Computed values

- Li₃Cr₄O₈ in No. 166: PBE+U maximum local spin moment 2.950 μ_B